Simulation summary

- europium iron cobalt germanide (EuFe2Co2Ge2) (space group Pnnm): PBE+U max. atomic spin moment ms 6.710 Bohr magnetons